Relaxed structures from a DFT study of In on Si's site at the Si core of the Frank partial of vacancy type in SiC (P63mc)

They can include metastable forms and reference structures, such as a clean host or a free molecule. Learned potentials proposed many of the starting structures, and made any amorphous part.

The defect in the dipole's cell (C360InSi359, charge -2, net moment 1 μB), relaxed in r2SCAN:
720
Lattice="15.9459 -19.0004 0.0069 16.0182 19.0004 0.1043 0 0 12.3107" pbc="T T T"
Si 21.264 -10.887 0.046
C 15.936 -9.067 0.032
Si 19.472 -8.434 0.049
C 14.195 -6.483 0.049
C 21.248 -9.002 0.053
Si 24.79 -8.054 0.066
C 19.474 -6.548 0.07
Si 15.981 -5.926 0.066
Si 21.231 -5.866 0.074
C 16.028 -4.057 0.099
C 21.239 -4.003 0.091
C 10.709 -3.705 0.066
Si 17.793 -3.435 0.103
Si 12.549 -3.334 0.1
C 17.871 -1.564 0.137
Si 16.134 -0.934 0.15
Si 21.362 -0.908 0.134
C 8.987 2.862 0.119
C 19.491 3.42 0.14
Si 21.254 3.98 0.131
Si 16.033 4.054 0.143
C 10.688 5.601 0.115
Si 7.116 5.744 0.067
C 21.277 5.848 0.102
C 16.011 5.927 0.118
Si 12.458 6.373 0.116
Si 17.773 6.568 0.11
C 7.125 7.649 0.066
C 12.469 8.248 0.096
C 17.77 8.46 0.09
Si 10.66 8.68 0.088
Si 15.993 9.076 0.09
C 10.661 10.556 0.069
C 12.691 -1.509 0.179
Si 10.98 -0.87 0.231
C 16.119 0.93 0.176
C 21.26 0.918 0.245
Si 14.388 1.55 0.197
Si 19.537 1.546 0.189
C 14.292 3.408 0.155
Si 10.733 3.744 0.151
C 11.041 0.918 0.288
Si 9.221 1.023 0.395
Si 6.351 0.23 1.225
C 4.493 -0.357 1.349
C 8 -3.317 1.408
Si 4.456 -2.307 1.422
Si 0.78 0.321 1.434
C 25.279 0.47 1.428
C 16.786 -16.748 1.476
C 18.619 -14.198 1.524
C 13.238 -14.015 1.51
Si 15.035 -13.477 1.519
C 15.045 -11.558 1.546
C 9.73 -11.088 1.523
Si 13.287 -10.814 1.54
C 7.946 -8.383 1.504
Si 11.514 -8.142 1.541
C 6.167 -5.674 1.479
Si 7.97 -5.223 1.464
C 2.633 -2.903 1.451
Si 27.195 0.609 1.522
C 6.348 2.285 1.481
Si 2.662 2.877 1.474
Si 20.405 -13.519 1.551
C 20.401 -11.59 1.577
Si 18.608 -10.993 1.565
C 18.597 -9.095 1.583
C 13.267 -8.921 1.557
C 23.919 -8.759 1.606
Si 16.829 -8.453 1.578
Si 22.114 -8.31 1.598
C 16.841 -6.565 1.603
C 22.105 -6.447 1.612
C 11.52 -6.26 1.557
Si 18.608 -5.935 1.612
Si 13.339 -5.828 1.591
Si 23.853 -5.717 1.606
C 18.639 -4.064 1.637
C 13.397 -3.979 1.634
C 23.793 -3.905 1.624
Si 15.182 -3.415 1.644
Si 20.392 -3.403 1.638
Si 9.817 -3.01 1.608
Si 25.45 -3.013 1.603
Si 24.239 -1.097 1.563
C 30.892 -0.302 1.55
C 27.363 2.58 1.593
Si 29.19 3.049 1.588
Si 8.036 3.306 1.632
Si 23.881 3.794 1.588
C 8.028 5.215 1.619
C 23.934 5.65 1.599
Si 25.753 6.012 1.612
Si 9.777 6.095 1.646
Si 20.419 6.503 1.639
C 9.796 7.976 1.629
Si 7.98 8.369 1.609
C 15.125 8.417 1.633
C 20.419 8.389 1.622
Si 23.993 8.724 1.613
Si 13.331 8.939 1.631
Si 18.657 9.074 1.625
C 13.323 10.832 1.613
C 18.644 10.973 1.608
Si 11.514 11.297 1.608
Si 22.203 11.415 1.604
Si 16.859 11.63 1.607
C 11.501 13.2 1.598
C 16.846 13.551 1.59
Si 13.236 14.085 1.61
Si 18.638 14.173 1.581
Si 14.978 16.735 1.587
C 29.213 -3.015 1.733
C 15.276 -1.552 1.687
C 20.489 -1.545 1.669
Si 13.551 -0.914 1.716
Si 18.734 -0.935 1.678
C 13.565 0.927 1.746
C 18.685 0.928 1.721
Si 16.956 1.561 1.713
C 11.678 3.319 1.701
C 16.894 3.438 1.684
C 22.094 3.358 1.673
Si 13.41 3.988 1.69
Si 18.644 4.051 1.676
C 13.372 5.838 1.659
C 18.641 5.929 1.651
Si 15.127 6.533 1.653
C 9.95 -1.179 1.799
Si 11.827 1.506 1.801
Si 22.182 1.5 1.816
C 8.764 -0.069 2.043
C 7.283 -0.559 2.61
Si 7.181 -2.51 2.901
Si 3.562 0.304 2.923
Si 24.469 1.27 2.928
C 14.044 -16.682 3.015
Si 15.871 -16.096 3.021
Si 8.847 -7.847 3.043
C 8.834 -5.947 3.021
Si 5.314 -4.948 3.011
C 5.349 -3.003 2.971
C 1.722 -0.324 2.963
C 3.587 2.238 3.004
Si 5.402 2.907 3.029
C 15.915 -14.166 3.053
Si 17.712 -13.554 3.066
Si 12.381 -13.286 3.053
C 17.718 -11.634 3.096
C 12.385 -11.371 3.075
Si 15.943 -10.964 3.091
Si 21.263 -10.887 3.124
Si 10.636 -10.563 3.066
C 15.935 -9.069 3.111
C 21.249 -9.001 3.133
C 10.601 -8.67 3.074
Si 14.178 -8.361 3.103
Si 19.472 -8.433 3.128
Si 24.798 -8.043 3.144
C 14.195 -6.483 3.127
C 19.474 -6.548 3.149
C 24.796 -6.177 3.143
Si 15.981 -5.926 3.144
Si 10.661 -5.569 3.096
Si 26.524 -5.271 3.137
C 10.709 -3.705 3.143
C 26.486 -3.35 3.133
Si 28.183 -2.363 3.129
C 23.152 -1.421 3.127
C 28.075 -0.255 3.065
Si 29.956 0.354 3.088
C 24.704 3.103 3.111
Si 26.541 3.347 3.131
C 5.383 4.87 3.082
Si 7.116 5.744 3.145
Si 23.076 6.326 3.146
C 7.125 7.649 3.145
C 10.662 10.556 3.147
C 21.306 10.846 3.146
Si 19.539 11.584 3.143
C 14.162 13.462 3.146
C 19.532 13.505 3.124
Si 15.934 14.183 3.13
C 15.937 16.114 3.121
Si 17.737 16.747 3.099
Si 21.23 -5.864 3.153
C 16.027 -4.057 3.178
C 21.233 -4.002 3.176
Si 17.793 -3.435 3.182
Si 12.549 -3.334 3.177
Si 22.971 -3.315 3.152
C 17.871 -1.564 3.214
Si 16.134 -0.934 3.227
Si 21.358 -0.906 3.212
C 8.987 2.862 3.196
C 14.292 3.408 3.233
C 19.49 3.421 3.218
Si 10.733 3.744 3.229
Si 21.253 3.98 3.209
Si 16.033 4.054 3.221
C 26.601 5.27 3.152
C 10.688 5.601 3.192
C 21.277 5.848 3.179
C 16.011 5.927 3.195
Si 12.458 6.372 3.194
Si 17.773 6.567 3.187
C 12.468 8.248 3.174
C 23.077 8.205 3.151
C 17.771 8.458 3.167
Si 10.66 8.679 3.165
Si 21.322 8.953 3.157
Si 15.995 9.073 3.168
C 15.981 10.97 3.151
Si 14.18 11.542 3.153
C 12.691 -1.509 3.257
Si 10.981 -0.87 3.308
C 16.119 0.93 3.254
C 21.256 0.919 3.322
Si 14.388 1.55 3.274
Si 19.534 1.547 3.266
C 11.041 0.918 3.366
Si 9.222 1.023 3.473
Si 6.352 0.23 4.303
C 4.494 -0.357 4.427
Si 7.971 -5.223 4.542
C 8.001 -3.316 4.485
C 2.643 -2.903 4.532
Si 4.462 -2.307 4.502
Si 0.785 0.32 4.512
C 25.276 0.463 4.506
C 16.783 -16.752 4.554
C 18.617 -14.2 4.601
C 13.234 -14.028 4.586
Si 15.03 -13.485 4.596
Si 20.404 -13.519 4.628
C 15.043 -11.564 4.624
C 9.73 -11.089 4.602
Si 18.607 -10.995 4.642
Si 13.286 -10.816 4.618
C 13.266 -8.923 4.635
C 7.946 -8.384 4.582
Si 11.514 -8.142 4.619
C 11.52 -6.26 4.635
C 6.168 -5.674 4.557
Si 24.228 -1.091 4.639
C 30.897 -0.307 4.631
Si 27.191 0.527 4.592
C 6.349 2.285 4.559
Si 2.661 2.876 4.552
Si 14.975 16.749 4.645
C 20.4 -11.59 4.654
C 18.596 -9.096 4.66
C 23.922 -8.752 4.682
Si 16.829 -8.453 4.656
Si 22.117 -8.306 4.675
C 16.841 -6.565 4.68
C 22.114 -6.44 4.688
Si 18.607 -5.934 4.69
Si 13.339 -5.828 4.668
Si 23.865 -5.71 4.681
C 18.637 -4.063 4.717
C 13.396 -3.979 4.712
C 23.835 -3.893 4.683
Si 15.181 -3.415 4.721
Si 20.389 -3.401 4.718
Si 9.818 -3.01 4.686
Si 25.492 -2.975 4.673
C 29.112 -2.942 4.683
C 20.487 -1.543 4.747
C 27.368 2.532 4.655
Si 29.185 3.028 4.663
Si 8.037 3.306 4.71
Si 23.88 3.793 4.665
C 8.028 5.215 4.697
C 23.933 5.649 4.677
C 13.372 5.837 4.737
C 18.641 5.929 4.729
Si 25.752 6.01 4.69
Si 9.777 6.095 4.723
Si 15.127 6.533 4.731
Si 20.418 6.503 4.717
C 9.796 7.976 4.707
Si 7.981 8.372 4.685
C 15.124 8.417 4.711
C 20.419 8.388 4.699
Si 23.993 8.724 4.691
Si 13.329 8.936 4.71
Si 18.657 9.073 4.702
C 13.32 10.829 4.691
C 18.645 10.972 4.686
Si 11.511 11.296 4.684
Si 22.203 11.415 4.682
Si 16.861 11.629 4.685
C 11.497 13.207 4.675
C 16.851 13.549 4.669
Si 13.223 14.081 4.669
Si 18.643 14.172 4.66
C 15.276 -1.552 4.765
Si 13.551 -0.914 4.793
Si 18.733 -0.934 4.757
C 13.565 0.927 4.824
C 18.684 0.928 4.799
Si 16.955 1.561 4.791
C 11.678 3.319 4.779
C 16.894 3.438 4.762
C 22.093 3.358 4.75
Si 13.41 3.988 4.768
Si 18.644 4.051 4.754
C 9.95 -1.179 4.877
Si 11.827 1.506 4.879
Si 22.182 1.499 4.89
C 8.765 -0.069 5.12
C 7.284 -0.559 5.688
C 5.354 -3.003 6.049
Si 7.183 -2.51 5.979
C 1.721 -0.326 6.04
Si 3.563 0.304 6
Si 24.47 1.266 6.007
C 14.042 -16.688 6.094
Si 15.87 -16.099 6.099
C 15.914 -14.169 6.131
Si 17.711 -13.556 6.144
Si 12.381 -13.292 6.129
Si 10.636 -10.563 6.142
Si 8.847 -7.847 6.121
C 8.834 -5.947 6.099
Si 5.316 -4.948 6.088
C 3.586 2.237 6.082
Si 5.402 2.907 6.107
C 17.716 -11.635 6.173
C 12.384 -11.374 6.152
Si 15.942 -10.966 6.168
Si 21.263 -10.886 6.201
C 15.935 -9.07 6.187
C 21.25 -8.999 6.208
C 10.602 -8.67 6.151
Si 14.178 -8.361 6.18
Si 19.472 -8.433 6.204
Si 24.798 -8.041 6.222
C 14.194 -6.483 6.205
C 19.477 -6.547 6.225
C 24.798 -6.173 6.221
Si 15.98 -5.926 6.222
Si 21.235 -5.863 6.229
Si 10.661 -5.569 6.173
Si 26.523 -5.265 6.219
C 21.246 -4 6.246
C 10.709 -3.705 6.221
Si 22.989 -3.313 6.221
C 26.486 -3.339 6.214
Si 28.161 -2.338 6.194
C 23.155 -1.421 6.204
C 28.07 -0.269 6.151
Si 29.959 0.35 6.17
C 24.704 3.099 6.187
Si 26.543 3.325 6.201
C 5.382 4.87 6.159
C 26.602 5.258 6.224
Si 7.116 5.744 6.222
Si 23.075 6.326 6.223
C 7.125 7.65 6.221
C 23.076 8.206 6.228
C 17.77 8.46 6.245
Si 10.659 8.679 6.243
Si 21.322 8.953 6.235
Si 15.993 9.074 6.246
C 10.662 10.557 6.224
C 21.307 10.846 6.223
C 15.977 10.974 6.227
Si 14.176 11.546 6.224
Si 19.541 11.584 6.221
C 14.154 13.482 6.208
C 19.536 13.504 6.201
Si 15.932 14.183 6.202
C 15.912 16.112 6.183
Si 17.732 16.747 6.169
C 16.025 -4.057 6.255
Si 17.789 -3.434 6.259
Si 12.549 -3.334 6.255
C 17.87 -1.563 6.292
C 12.691 -1.509 6.335
Si 16.133 -0.933 6.305
Si 21.358 -0.906 6.289
C 16.119 0.931 6.332
Si 19.536 1.547 6.343
C 8.988 2.862 6.274
C 14.292 3.408 6.311
C 19.49 3.42 6.295
Si 10.733 3.744 6.306
Si 21.253 3.98 6.286
Si 16.033 4.054 6.299
C 10.688 5.601 6.27
C 21.276 5.848 6.257
C 16.011 5.927 6.273
Si 12.458 6.371 6.272
Si 17.773 6.567 6.265
C 12.467 8.246 6.252
Si 10.981 -0.87 6.386
C 11.042 0.918 6.444
C 21.259 0.919 6.399
Si 14.387 1.55 6.352
Si 9.222 1.022 6.55
Si 6.353 0.23 7.38
C 4.495 -0.357 7.504
C 16.783 -16.752 7.632
C 6.168 -5.674 7.635
Si 7.971 -5.223 7.62
C 8.001 -3.317 7.564
C 2.642 -2.903 7.602
Si 4.461 -2.307 7.575
Si 0.786 0.32 7.591
C 25.278 0.463 7.585
C 6.349 2.285 7.636
Si 2.661 2.876 7.63
C 18.618 -14.2 7.679
C 13.234 -14.028 7.664
Si 15.03 -13.484 7.674
Si 20.404 -13.519 7.705
C 15.043 -11.564 7.701
C 20.4 -11.59 7.731
C 9.73 -11.088 7.677
Si 18.607 -10.995 7.719
Si 13.286 -10.816 7.694
C 18.596 -9.096 7.736
C 13.266 -8.923 7.711
Si 16.829 -8.453 7.732
C 7.946 -8.383 7.66
Si 11.514 -8.142 7.696
C 11.52 -6.26 7.713
Si 13.339 -5.828 7.746
C 29.112 -2.941 7.71
Si 24.228 -1.091 7.72
C 30.898 -0.307 7.709
Si 27.193 0.527 7.68
C 27.368 2.533 7.731
Si 29.185 3.029 7.742
Si 23.88 3.794 7.741
C 11.497 13.207 7.75
C 16.851 13.549 7.741
Si 13.223 14.082 7.742
Si 18.643 14.172 7.735
Si 14.975 16.749 7.719
C 23.922 -8.752 7.758
Si 22.117 -8.306 7.752
C 16.841 -6.565 7.757
C 22.114 -6.44 7.765
Si 18.607 -5.934 7.766
Si 23.865 -5.71 7.761
C 18.637 -4.063 7.789
C 13.396 -3.979 7.79
C 23.836 -3.893 7.758
Si 15.181 -3.415 7.799
Si 20.389 -3.401 7.788
Si 9.818 -3.01 7.764
Si 25.492 -2.974 7.761
C 15.276 -1.552 7.843
C 20.488 -1.543 7.824
Si 18.733 -0.934 7.834
Si 8.037 3.306 7.787
C 16.894 3.438 7.84
C 22.094 3.358 7.827
Si 13.41 3.988 7.846
Si 18.644 4.051 7.832
C 8.028 5.215 7.773
C 23.933 5.65 7.753
C 13.372 5.837 7.815
C 18.641 5.929 7.806
Si 25.752 6.012 7.762
Si 9.777 6.095 7.801
Si 15.127 6.533 7.809
Si 20.418 6.503 7.794
C 9.796 7.976 7.784
Si 7.981 8.372 7.762
C 15.124 8.417 7.788
C 20.419 8.388 7.777
Si 23.993 8.725 7.768
Si 13.329 8.936 7.786
Si 18.657 9.073 7.78
C 13.319 10.829 7.764
C 18.645 10.972 7.763
Si 11.511 11.296 7.761
Si 22.203 11.415 7.76
Si 16.861 11.629 7.762
Si 13.55 -0.914 7.872
C 13.565 0.927 7.902
C 18.685 0.929 7.877
Si 16.956 1.561 7.869
C 11.678 3.319 7.857
C 9.95 -1.179 7.954
Si 11.827 1.506 7.957
Si 22.184 1.5 7.968
C 8.764 -0.069 8.198
C 7.283 -0.56 8.765
C 5.349 -3.003 9.127
Si 7.181 -2.51 9.057
C 1.723 -0.324 9.118
Si 3.563 0.304 9.078
Si 24.474 1.271 9.083
C 14.044 -16.681 9.172
Si 15.871 -16.096 9.178
C 15.916 -14.166 9.208
Si 17.712 -13.554 9.222
Si 12.382 -13.285 9.205
C 12.385 -11.37 9.229
Si 15.943 -10.964 9.245
Si 10.636 -10.563 9.219
C 10.601 -8.67 9.229
Si 8.847 -7.847 9.198
C 8.834 -5.947 9.177
Si 5.314 -4.948 9.166
C 28.076 -0.254 9.235
C 3.588 2.238 9.159
Si 5.402 2.907 9.184
C 5.383 4.87 9.236
C 15.937 16.115 9.246
Si 17.737 16.747 9.24
C 17.718 -11.634 9.251
Si 21.263 -10.887 9.278
C 15.935 -9.068 9.264
C 21.249 -9.001 9.284
Si 14.178 -8.36 9.257
Si 19.472 -8.433 9.281
Si 24.798 -8.043 9.3
C 14.195 -6.483 9.282
C 19.475 -6.548 9.301
C 24.796 -6.177 9.298
Si 15.981 -5.926 9.299
Si 21.23 -5.864 9.305
Si 10.661 -5.569 9.251
Si 26.524 -5.27 9.301
C 16.027 -4.057 9.332
C 21.233 -4.002 9.316
C 10.709 -3.705 9.299
Si 17.793 -3.435 9.336
Si 12.549 -3.334 9.333
Si 22.971 -3.314 9.289
C 26.487 -3.35 9.296
Si 28.184 -2.362 9.259
C 23.154 -1.42 9.281
Si 29.958 0.355 9.251
C 24.704 3.105 9.262
Si 26.541 3.351 9.27
C 26.601 5.273 9.295
C 10.688 5.601 9.347
Si 7.116 5.744 9.299
C 21.277 5.848 9.335
Si 23.076 6.326 9.301
Si 12.458 6.372 9.349
Si 17.774 6.567 9.343
C 7.125 7.649 9.298
C 12.468 8.248 9.33
C 23.077 8.206 9.306
C 17.771 8.459 9.322
Si 10.66 8.68 9.321
Si 21.322 8.953 9.312
Si 15.995 9.073 9.323
C 10.662 10.556 9.301
C 21.306 10.846 9.301
C 15.981 10.971 9.304
Si 14.18 11.543 9.296
Si 19.539 11.584 9.299
C 14.162 13.462 9.271
C 19.532 13.505 9.279
Si 15.933 14.184 9.275
C 17.871 -1.564 9.37
C 12.691 -1.509 9.413
Si 16.134 -0.934 9.383
Si 21.359 -0.905 9.367
C 16.12 0.93 9.41
Si 14.388 1.55 9.43
Si 19.537 1.547 9.421
C 8.987 2.862 9.352
C 14.293 3.408 9.389
C 19.491 3.421 9.373
Si 10.733 3.744 9.384
Si 21.254 3.98 9.364
Si 16.033 4.054 9.376
C 16.011 5.927 9.351
Si 10.98 -0.87 9.464
C 11.041 0.918 9.521
C 21.261 0.92 9.477
Si 9.221 1.022 9.628
Si 6.351 0.23 10.458
C 8 -3.317 10.641
C 4.493 -0.357 10.583
C 16.786 -16.748 10.71
C 13.238 -14.013 10.74
C 7.946 -8.383 10.737
C 6.167 -5.674 10.713
Si 7.97 -5.223 10.698
C 29.213 -3.012 10.661
C 2.633 -2.903 10.683
Si 4.456 -2.307 10.655
Si 0.781 0.321 10.669
C 25.283 0.471 10.66
Si 27.198 0.611 10.746
C 6.348 2.285 10.714
Si 2.662 2.878 10.707
C 18.619 -14.198 10.756
Si 15.035 -13.476 10.752
Si 20.406 -13.519 10.782
C 15.045 -11.558 10.779
C 20.401 -11.59 10.808
C 9.73 -11.087 10.755
Si 18.608 -10.993 10.796
Si 13.287 -10.813 10.772
C 18.597 -9.095 10.814
C 13.267 -8.921 10.789
C 23.919 -8.759 10.834
Si 16.829 -8.453 10.81
Si 22.114 -8.31 10.829
Si 11.514 -8.142 10.774
C 16.841 -6.565 10.834
C 22.105 -6.446 10.841
C 11.52 -6.26 10.79
Si 18.608 -5.934 10.844
Si 13.339 -5.828 10.823
Si 23.853 -5.717 10.836
C 23.793 -3.905 10.819
Si 9.817 -3.01 10.842
Si 25.452 -3.013 10.833
Si 24.24 -1.096 10.795
C 30.895 -0.302 10.788
C 27.364 2.584 10.792
Si 29.191 3.05 10.817
Si 23.882 3.795 10.819
C 23.934 5.65 10.831
Si 25.753 6.013 10.841
Si 7.98 8.369 10.839
Si 23.993 8.725 10.846
C 13.323 10.832 10.843
C 18.644 10.973 10.841
Si 11.514 11.298 10.837
Si 22.203 11.415 10.838
Si 16.859 11.631 10.839
C 11.501 13.201 10.827
C 16.846 13.551 10.821
Si 13.235 14.088 10.802
Si 18.638 14.173 10.814
Si 14.979 16.736 10.777
C 18.639 -4.064 10.869
C 13.397 -3.979 10.867
Si 15.182 -3.415 10.877
Si 20.392 -3.402 10.868
C 15.276 -1.552 10.921
C 20.489 -1.544 10.902
Si 13.551 -0.914 10.949
Si 18.735 -0.935 10.912
Si 16.957 1.561 10.946
Si 8.036 3.306 10.865
C 11.678 3.319 10.934
C 16.894 3.437 10.918
C 22.095 3.358 10.905
Si 13.41 3.988 10.923
Si 18.645 4.051 10.91
C 8.028 5.215 10.851
C 13.372 5.838 10.892
C 18.642 5.929 10.884
Si 9.777 6.095 10.878
Si 15.127 6.533 10.887
Si 20.419 6.503 10.872
C 9.796 7.976 10.862
C 15.125 8.417 10.866
C 20.419 8.389 10.855
Si 13.331 8.939 10.864
Si 18.657 9.074 10.858
C 9.95 -1.179 11.032
C 13.565 0.926 10.98
C 18.686 0.928 10.954
Si 11.827 1.506 11.034
Si 22.184 1.5 11.049
C 8.764 -0.069 11.276
C 7.282 -0.559 11.843
Si 7.18 -2.51 12.135
C 14.067 -16.642 12.249
Si 5.312 -4.948 12.244
C 5.348 -3.003 12.204
C 1.72 -0.325 12.196
Si 3.561 0.304 12.156
Si 24.473 1.271 12.159
C 3.587 2.238 12.237
Si 15.881 -16.077 12.255
C 15.924 -14.153 12.286
Si 17.717 -13.548 12.299
Si 12.383 -13.283 12.285
C 17.721 -11.63 12.329
C 12.386 -11.369 12.308
Si 15.945 -10.962 12.323
Si 10.636 -10.562 12.298
C 10.601 -8.67 12.307
Si 14.179 -8.36 12.335
Si 8.847 -7.847 12.276
C 8.834 -5.947 12.254
Si 10.661 -5.569 12.329
C 28.088 0.025 12.299
Si 29.963 0.415 12.323
Si 5.402 2.907 12.262
C 24.705 3.105 12.342
C 5.383 4.87 12.315
C 15.909 16.113 12.339
Si 17.722 16.747 12.325
C 24.776 -6.2 12.376
Si 26.495 -5.303 12.375
C 26.302 -3.473 12.373
Si 22.981 -3.318 12.376
In 28.091 -2.204 12.352
C 23.158 -1.423 12.359
Si 26.542 3.35 12.355
C 26.603 5.272 12.379
Si 23.076 6.326 12.379
C 23.077 8.206 12.384
Si 21.322 8.953 12.39
C 21.305 10.846 12.379
C 15.977 10.976 12.382
Si 14.175 11.554 12.379
Si 19.539 11.585 12.377
C 14.152 13.487 12.363
C 19.531 13.505 12.357
Si 15.926 14.187 12.358
